{"compound": "reaction Ru(hfac)* + O* → Ru* + CF3C(O)2CHC(CF3)O* on Ru(0001)", "system": "hfac: hexafluoroacetylacetonate", "method": "harmonic transition-state theory on r2SCAN+rVV10//rev-vdW-DF2", "remark": "the same calculation in rev-vdW-DF2 missed its lab check on barriers; the saddle is only one stage's, and another may be higher; a lower path, on which other bonds change too, may exist; the barrier may be far too high, as the path may not begin at the reactant's lowest pose; DFT didn't follow the whole path", "log10 k_fwd (s⁻¹ per site, unit coverages) at 200 °C": -15.9, "log10 k_fwd (s⁻¹ per site, unit coverages) at 300 °C": -10.8, "log10 k_fwd (s⁻¹ per site, unit coverages) at 400 °C": -7.2, "common logarithm of the rate constant of the back reaction in s⁻¹ per site, at 300 °C and unit coverages": 0.2}
{"compound": "cyclo[CH(O)CHCHCHCHCH]* → cyclo[CCH(O)CHCHCHCH]* + H* on Mo(111)", "method": "harmonic transition-state theory on RPBE//rev-vdW-DF2", "log10 of the rate constant of the forward reaction in s⁻¹ at 200 °C": 6.0, "log10 of the rate constant of the forward reaction in s⁻¹ at 300 °C": 7.2, "log10 of the rate constant of the forward reaction in s⁻¹ at 400 °C": 8.2, "common logarithm of the rate constant of the back reaction in s⁻¹ per site, at 300 °C and unit coverages": 4.5}